Computed values

r2SCAN with semicore states run on amorphous In-Zn mixed oxide with a molar In-to-Zn ratio of 2:1, O atom (bonded to 1 In and 3 Zn at 2.01 to 2.11 Å), quenched structure 6, no defects (remark: such values missed their lab check; a learned potential made the glass) finished: C_Q(¹⁷O) = -3.04 MHz
rev-vdW-DF2 run on Zn_3 supported on non-terminated Si(100) with a p(2×2) buckled-dimer structure, without surface reaction (remark: the same calculation in r2SCAN+rVV10 missed its lab check; may include a change of the surface itself) finished: energy of the non-flat (heaped or upright) geometry referenced to the flat-lying geometry = 0.15 eV
HSE06 ΔSCF on r2SCAN+rVV10 geometries run on silanol-terminated SiO₂ (α-cristobalite, (101) face) with 4.9 single ≡Si–OH sites per nm², O atom (in C12H21O5Ti; bonded to 2 O) of the adsorbed product of the step O-Ti(C5Me5)(OMe)2* + O3 → O-Ti(OMe)2(C5Me5O3)* (earlier: Ti(C5Me5)(OMe)3 binds at O-H and loses OMe as MeOH), at a coverage of 0.61/nm² (remark: its lab check passed, but had no case like this; the product may have lower forms; less sure, as electrons probably drifted into a level that the hole pulls down) finished: O 1s core-level binding energy (CLBE, from the surface's pre-adsorption vacuum level, aligned to one measured peak) = 540.33 eV, O 1s binding energy shift relative to the substrate peak = 2.38 eV
G0W0@r2SCAN + r2SCAN relaxation energies run on rhombohedral lithium niobate in R3c, Se at the O position (Se(O)) (remark: the host's gap is unsure; not converged with the cell's size; not checked against measurements) finished: trap level Et − Ev (2+/0) = 3.00 eV
r²SCAN run on glassy In₂O₃, O atom (bonded to 3 In; 3.75 Å from the defect) at an O vacancy (charge +2; the missing O was bonded to 3 In; nearest metals In at 2.2 Å, In at 2.4 Å, In at 2.6 Å, In at 3.0 Å and In at 3.4 Å) (remark: such values missed their lab check; a learned potential made the glass) finished: C_Q(¹⁷O) = 3.37 MHz, electric field gradient asymmetry parameter = 0.49
HSE run on near-interface N dangling bond back-bonded to two Si for Si₃N₄ on polar Al₀.₂₅Ga₀.₇₅N faces, Al₀.₂₅Ga₀.₇₅N(0001) metal face/a-Si₃N₄ interface 1, 2.8 Å into the Si₃N₄ (remark: one site in one model; this method missed its lab check) finished: E(0/-1) − EV, with EV of Al₀.₂₅Ga₀.₇₅N = 1.48 eV
RPBE at r2SCAN's lattice run on InP (indium phosphide), O–Sn defect pair (O(P)–Sn(In)), charge 0, C3v symmetry, local vibrational mode: the 2nd highest of 2, in a phonon gap (remark: its lab check passed, but had no case like this) finished: ω_harm (64-site cell, 1 k-point) = 175 cm^-1
ωB97M-V/SMD//B3LYP-D4 run on the aqueous cleavage of the Si-N bond of SiF3-N(CH3)SiH3 (a cluster model of SiCN) by H3PO4, 3 further explicit waters, etchant at 1 mol/L, associative path (remark: this method missed its lab check) finished: electronic energy ΔE of the prereaction complex referenced to the free reactants = -27.8 kJ/mol, TS1 electronic energy relative to the free reactants (Si-O bond forms) = -29.8 kJ/mol, electronic energy of formation of the first intermediate (adduct) from the isolated reactants = -48.0 kJ/mol, ΔE(TS2, H transfer) relative to separated reactants = -37.8 kJ/mol, electronic energy ΔE of intermediate 2 (adduct) referenced to the free reactants = -87.8 kJ/mol, third-transition-state electronic energy ΔE measured from the isolated reactants (Si–O bond making) = -66.0 kJ/mol
harmonic transition-state theory on optB88-vdW//rev-vdW-DF2 run on the reaction Ru(C2H5)Cp(CO)2* + O* → Ru(C2H5)Cp(CO)* + CO2* on Ru(0001) precovered with 7.5 O per nm², 1.59 nm² cell (remark: the same calculation in rev-vdW-DF2 missed its lab check on clean surfaces' barriers; an adsorbed state may be short-lived; the barrier may be far too high, as the path may not begin at the reactant's lowest pose; the barrier may be too low, as DFT didn't follow the whole path; may be too fast, as any rise to the separated fragments isn't counted) finished: log10 of the site-normalized forward rate constant in s⁻¹ at unit coverages, 200 °C = -7.2, log10 of the site-normalized forward rate constant in s⁻¹ at unit coverages, 300 °C = -3.7, log10 of the site-normalized forward rate constant in s⁻¹ at unit coverages, 400 °C = -1.2
r²SCAN run on Ga vacancy point defect near the junction of GaN(0001) and Al₀.₅Ga₀.₅N lattice-coherent with it in the plane, 1.0 Å deep in GaN from interface 1, the Ga-polar (0001) face of GaN in contact with Al₀.₅Ga₀.₅N, 4-fold N coordinated (remark: one site in one model; a metastable level in HSE06; the defect moves or rebonds away from this site; includes a wider rearrangement of the stack; the same calculation in HSE06 missed its lab check) finished: E(+3/+2) − EV, with EV of GaN = 0.34 eV
DD-r2SCAN run on HfO₂ (hafnium oxide) in Pca2₁, La–Ta defect pair (La(Hf)–Ta(Hf)), most favourable atomic arrangement for each defect charge (remark: its two charges lie on unlike sites or axes; not checked against measurements) finished: acceptor ionization energy (0/-) = 5.18 eV, pressure coefficient of the energy separation from the VBM up to the (0/-1) level = 15 meV/GPa, pressure derivative of the (0/-1) level depth below the conduction-band minimum = -3 meV/GPa
HSE run on N_O with added H near the a-HfO₂/a-In₂O₃ interface, 2.3 Å into the a-In₂O₃ from interface 1 (remark: one site in one model; the passivant doesn't stay bonded at the defect; its depth differs with its charge; this method missed its lab check) finished: Fermi contact coupling of 14N at the atom carrying the most spin, charge state +1 = 25.0 MHz
LAK on r2SCAN geometries run on amorphous In-Ga-Zn oxide (In:Ga:Zn = 3:2:1), In atom (bonded to 5 O; to 6 O without the defect; 2.34 Å from the defect) at an O vacancy (charge +2; the missing O was bonded to 4 In; nearest metals In at 2.3 Å, In at 2.4 Å, In at 2.6 Å, In at 2.7 Å and Ga at 3.3 Å) (remark: such values missed their lab check, which had only other elements; a learned potential made the glass; the structure isn't a minimum in HSE06) finished: C_Q (e²qQ/h) of ¹¹⁵In = 75 MHz
rev-vdW-DF2 run on SiH₃SiH₂SiH₂ on the Ni/Si-terminated (111) surface of NiSi at an initial CH₂CHCH₂ coverage of 1.7 nm⁻², supercell area of 1.16 nm² finished: shortest Si(adsorbate)–Si(surface) bond length = 2.37 Å, Si–H bond length in the adsorbate = 1.50 Å, Si–Si bond length in the adsorbate = 2.36 Å
GGA-PBEsol run on BaF₂ (barium fluoride) in Fm3̄m, cubic fluorite phase, [110] tensile loading, zero lateral and shear stresses finished: σ_true at 1% tensile strain = 0.69 GPa, σ_true at 2.5% tensile strain = 1.67 GPa, σ_true at 5% tensile strain = 3.24 GPa, σ_true at 7.5% tensile strain = 4.64 GPa, σ_true at 10% tensile strain = 5.84 GPa, σ_true at 12.5% tensile strain = 6.85 GPa
PBE0-D3(BJ)/SMD//B3LYP-D4 run on rupture of the Si–O linkage of Si(OSiH₃)₂(OH)-OH (a molecular model of SiO₂) in water on attack by HO₂⁻ (whose O–O linkage stays intact), microsolvated by 3 extra waters, 1 mol/L etchant, associative route (remark: this method missed its lab check) finished: Gibbs free energy of association of the separated reactants into the reactant complex at 25 °C = -22.2 kJ/mol, activation free energy from the separated reactants to the first transition state (Si–O bond formation) at 25 °C = 33.5 kJ/mol, free energy of intermediate 1 (adduct) at 25 °C with respect to the separated reactants = 12.1 kJ/mol, ΔG(separated reactants → adduct Int2) at 25 °C = 47.2 kJ/mol, Gibbs energy ΔG of the Si–O bond-breaking transition state TS3 at 25 °C referenced to infinitely separated reactants = 53.3 kJ/mol, Gibbs free energy change from the separated reactants to the product complex at 25 °C = -4.7 kJ/mol
r2SCAN with semicore states run on a-InGaZnO (In:Ga:Zn = 10:1:1), In atom (bonded to 6 O at 2.04 to 2.43 Å), quenched structure 6, no defects (remark: such values missed their lab check, which had only other elements; a learned potential made the glass) finished: C_Q (e²qQ/h) of ¹¹⁵In = -286 MHz
HSE06 on r2SCAN geometries run on a-InGaZnO (In:Ga:Zn = 2:3:1), Ga atom (neighbours O at 1.80, 1.87, 1.87 and 1.88 Å; nearest metal Ga at 3.15 Å; 2.41 Å from the defect) at interstitial H (charge +1; as a hydroxyl; nearest metals Zn at 2.3 Å, Zn at 2.4 Å, Ga at 2.4 Å, Ga at 2.5 Å and In at 3.0 Å) (remark: such values missed their lab check; a learned potential made the glass; the sign means little, as η is near 1) finished: nuclear quadrupole coupling constant C_Q of ⁷¹Ga = -20.8 MHz, electric field gradient asymmetry parameter = 0.96
BEEF-vdW on rev-vdW-DF2 geometries run on bare rutile GeO₂(110), ordered monolayer of the phosphonic acid C12H27O3P (R-PO(OH)2 → RPO3H* + H*, R = dodecyl, H* on a surface anion), 2.8 molecules/nm², 1 per cell (remark: not checked against measurements; sensitive to the slab's thickness) finished: ΔE_rxn per molecule (vs uncoated surface + gas, negative if favourable) = -3.03 eV
optB88-vdW//rev-vdW-DF2 run on CH₃F adsorbed on the Rh (100) facet (remark: the same calculation in rev-vdW-DF2 missed its lab check on binding energies) finished: harmonic Gibbs free energy of adsorption at 10 Pa and 200 °C = 0.68 eV, harmonic Gibbs free energy of adsorption at 10 Pa and 300 °C = 0.87 eV, harmonic Gibbs free energy of adsorption at 10 Pa and 400 °C = 1.06 eV
r2SCAN-D4//PBE0-D3(BJ) run on the gas-phase reaction CF2C(OH)CHC(CF3)OH → CF2CCHC(CF3)O + H2O (remark: not checked against measurements) finished: reaction enthalpy at 298 K = 126.0 kJ/mol
r2SCAN on r2SCAN+rVV10 geometries run on TiSi₂O₆ with an amorphous structure, one NO molecule, energetically preferred site in one glass model, centered 2.49 Å from the nearest atom of the unperturbed network, closest approach N–Ti at 2.73 Å (remark: not checked against measurements; a learned potential made the glass; bonds of the glass change; the search can miss sites where the gas takes an electron or reacts; counted from a lower form of the glass) finished: solution energy E_sol (gas-phase reference, negative = bound) = -0.12 eV
HSE06 on r2SCAN geometries run on amorphous Ga-Zn mixed oxide with a molar Ga-to-Zn ratio of 1:1, O atom (bonded to 1 Ga and 2 Zn; 3.38 Å from the defect) at an O vacancy (charge +2; the missing O was bonded to 4 Zn; nearest metals Zn at 1.8 Å, Zn at 2.1 Å, Zn at 2.4 Å, Zn at 2.5 Å and Ga at 3.0 Å) (remark: such values missed their lab check; a learned potential made the glass) finished: C_Q(¹⁷O) = 5.60 MHz
DD-PBE0 on r2SCAN geometries run on an extra Rh atom in amorphous TiO2, mean over cells' lowest sites (remark: not checked against measurements; a learned potential made the glass) finished: trap level Et − Ev (3+/+) = 2.72 eV
rev-vdW-DF2 run on bare Ag(111), ordered monolayer of the carboxylic acid C7HF5O2 (R-COOH → RCOO* + ½ H2, R = pentafluorophenyl), 3.47 molecules per nm², 2 per cell (remark: this kind of calculation missed its lab check; such changes were mostly too negative) finished: ΔΦ = 1.09 eV
ωB97M-V//ωB97X-D3(BJ) run on ligand redistribution BBr₃(g) + BCl₃(g) → BBr₂Cl(g) + BBrCl₂(g) (remark: not checked against measurements) finished: 298 K enthalpy of the transition structure for elementary step 1 of 2 on the singlet PES relative to infinitely separated reactants = 57.9 kJ/mol
LAK on r2SCAN geometries run on amorphous In-Ga mixed oxide with a molar In-to-Ga ratio of 1:2, Ga atom (neighbours O at 1.85, 1.86, 1.89 and 1.91 Å; nearest metal Ga at 3.07 Å; 6.69 Å from the defect) at an O vacancy holding one H (charge 0; as H on metal; the missing O was bonded to 1 In and 2 Ga; nearest metals Ga at 1.7 Å, Ga at 1.9 Å, Ga at 3.0 Å, Ga at 3.2 Å and In at 3.3 Å) (remark: a learned potential made the glass; it may ionize in a larger cell; this form is never the stable one in HSE06) finished: site-projected s spin magnetisation (PAW sphere) = 0.008 electrons, p contribution to the atom's net spin in its projector augmented-wave (PAW) sphere = 0.005 electrons, d component of the site-projected spin magnetisation (PAW sphere) = 0.001 electrons
optB88-vdW on rev-vdW-DF2 geometries run on bare Al(111) substrate, ordered monolayer of the thiol C18H38S (R-SH → RS* + ½ H2, R = octadecyl) (remark: this kind of calculation missed its lab check) finished: most favourable monolayer density in terms of energy per molecule (of 3.63, 4.15 and 4.84) = 3.63 molecules/nm²
r²SCAN run on CoSi (cobalt monosilicide) in P2₁3, cleavage along the (110) plane, B20-type, cleaved between planes 0.39 Å apart, both surfaces Si terminated (remark: r2SCAN probably overstates the clean faces' magnetism) finished: unrelaxed E_sep (opening δ = 1.05 Å) = 3.184 J m-2, unrelaxed E_sep (opening δ = 1.4 Å) = 3.712 J m-2, unrelaxed E_sep (opening δ = 1.9 Å) = 3.996 J m-2, unrelaxed E_sep (opening δ = 2.6 Å) = 4.161 J m-2, unrelaxed E_sep (opening δ = 3.6 Å) = 4.280 J m-2, rigid separation energy in the large-separation limit = 4.350 J m-2
optB88-vdW//rev-vdW-DF2 run on the reaction TiBr2* + H* → TiBr* + HBr* on Si/Ti-terminated C54-TiSi2(131) (axes a < b < c) (remark: this method puts whole depositions too far uphill) finished: ΔE of reaction with adsorbates at infinite separation = 2.45 eV
HSE run on O-vacancy defect in an a-In-Ti-O film composition of In:Ti = 5:1 (atomic), O site coordinated to 4 In, mean of 4 sites (remark: a learned potential made the glass; probably too shallow; leaves out levels buried in the valence band; some of its traps are shallow in r2SCAN, and may ionise in a larger cell) finished: filled KS defect level referenced to the conduction-band minimum, charge 0 = -1.09 eV
r²SCAN run on Cl on O's site in amorphous InGaZnO4 of low density (5.53 g/cm³), at an O site originally bonded to Ga at 1.86 Å, Zn at 1.96 Å, In at 2.11 Å (remark: a learned potential made the glass; not checked against measurements; one site in one model) finished: Fermi level, counted upwards from the conduction band minimum, at which the ion takes two electrons and parts into a neutral O vacancy and a distant ion (charge +1) = 0.70 eV